First-principles data

spinel ZnSc2Se4 (temperature: 300, mass of: Zn, mass: 300.0) was studied in Boltzmann equation in r2SCAN+rVV10, with Zn's mass set to 300, where its r2SCAN Boltzmann-transport lattice thermal conductivity κ_lat at 300 K, averaged over x, y and z, with the mass of one element artificially changed equals 4.53 W m-1 K-1, its r2SCAN Boltzmann-transport lattice thermal conductivity κl along the best-conducting direction at 300 K after mass substitution on one element equals 4.53 W m-1 K-1, its minimum over directions of the lattice thermal conductivity κl at 300 K from r2SCAN Boltzmann transport with mass substitution on one element equals 4.53 W m-1 K-1, its r2SCAN-BTE phonon thermal conductivity anisotropy factor (highest/lowest direction) at 300 K after changing the atomic mass of one element equals 1.00, its κ_lat (avg., isotopically pure, 300 K, r2SCAN-BTE, mass of one element modified) equals 4.64 W m-1 K-1 and its r²SCAN BTE mode-averaged phonon linewidth normalized by frequency at 300 K with mass substitution on one element equals 1.63 %.

orthorhombic Sr2Ge (temperature: 300, mass of: Ge, mass: 12.0) was studied in Boltzmann equation in r2SCAN, with Ge's mass set to 12, where its r2SCAN Boltzmann-transport lattice thermal conductivity κ_lat at 300 K, averaged over x, y and z, with the mass of one element artificially changed equals 1.66 W m-1 K-1, its r2SCAN Boltzmann-transport lattice thermal conductivity κl along the best-conducting direction at 300 K after mass substitution on one element equals 1.83 W m-1 K-1, its minimum over directions of the lattice thermal conductivity κl at 300 K from r2SCAN Boltzmann transport with mass substitution on one element equals 1.52 W m-1 K-1, its r2SCAN-BTE phonon thermal conductivity anisotropy factor (highest/lowest direction) at 300 K after changing the atomic mass of one element equals 1.20, its κ_lat (avg., isotopically pure, 300 K, r2SCAN-BTE, mass of one element modified) equals 1.68 W m-1 K-1 and its r²SCAN BTE mode-averaged phonon linewidth normalized by frequency at 300 K with mass substitution on one element equals 2.34 %.